{"formula": "Fe2Pt3Ni3", "sg": "P4mm, no. 99", "case": "+1% isotropic strain within the (001) plane", "xc": "EAM (force field)", "V/N [Å³/atom]": 12.2}
{"formula": "rock-salt SnSb", "case": "(001) biaxial strain, ε_∥ = +2.4%, ε_⊥ = 0", "xc": "SevenNet-l3i5 (machine-learned potential)", "strain energy per atom [meV/atom]": 11.95, "half-trace of the in-plane stress tensor (compression negative) [GPa]": 2.514}
{"formula": "TaVS5", "sg": "P2/m, no. 10", "case": "at 4 GPa", "xc": "PBEsol", "calculated band gap [eV]": 0.00}
{"formula": "Al2InAs", "sg": "P63/mmc, no. 194", "case": "at 2 GPa", "xc": "PBE", "mean density of states in a window of roughly ±0.2 eV centred on E_F [states/eV per atom]": 0.428}
{"formula": "Mn2GaAl2Ge", "sg": "P4mm, no. 99", "case": "-0.8% isotropic strain within the (001) plane", "xc": "MACE-MPA-0 (machine-learned potential)", "strain energy per atom [meV/atom]": 0.963, "half-trace of the in-plane stress tensor (compression negative) [GPa]": -1.322}
{"formula": "Si7Ge3Sn4", "sg": "Imm2", "xc": "r2SCAN", "unit cell dimension a [Å]": 4.078, "unit-cell edge length b [Å]": 4.110, "unit cell dimension c [Å]": 40.89, "density [g/cm³]": 4.309, "mean distance to the closest neighbouring atom [Å]": 2.475, "d_min(Ge–first shell) [Å]": 2.441}
{"formula": "TiMo2SnSe8", "sg": "C2/m, no. 12", "xc": "SevenNet-0 (machine-learned potential)", "V/N [Å³/atom]": 23.3}
{"formula": "Ga2AlAs3", "sg": "P63mc", "xc": "PBE", "density [g/cm³]": 4.570, "mean distance to the closest neighbouring atom [Å]": 2.484, "unit cell dimension a [Å]": 4.051, "unit cell dimension c [Å]": 20.01, "average nearest-neighbor distance at the 4-coordinate As site [Å]": 2.487}
{"formula": "In3Al3PSb5", "sg": "P3m1, no. 156", "xc": "PET-MAD-S 1.6 (machine-learned potential)", "V/N [Å³/atom]": 30.5}
{"formula": "Sr2HfTiO6", "sg": "I4/m, no. 87", "xc": "SevenNet-0 (machine-learned potential)", "remark": "without LO-TO splitting", "ω_max(Γ) [cm-1]": 793}
{"formula": "TiSnS4", "sg": "I-4, no. 82", "case": "uniaxially strained by -3% along [001]", "xc": "HSE03", "calculated band gap [eV]": 1.67}
{"formula": "PbZnTe2", "sg": "Pmn21, no. 31", "xc": "PET-OMAD-S (machine-learned potential)", "remark": "doubtful: it includes the strain energy of another functional's geometry", "enthalpy of formation [eV/atom]": -0.20}
{"formula": "Ta2AsP", "sg": "Imm2, no. 44", "case": "uniaxially strained by +1.5% along [010]", "xc": "MACE-MPA-0 (machine-learned potential)", "remark": "without LO-TO splitting", "ω_max(Γ) [cm-1]": 338}
{"formula": "Be8Er3Mn2Rh", "sg": "Immm, no. 71", "xc": "PBE", "enthalpy of formation [eV/atom]": -0.09}
{"formula": "FePtNi6", "sg": "P4/mmm, no. 123", "case": "uniaxially strained by +3% along [110]", "xc": "PBE", "net magnetization [Bohr magnetons per atom]": 0.87}
{"formula": "MgCd4O5", "sg": "Cm, no. 8", "xc": "PBEsol", "V/N [Å³/atom]": 15.2}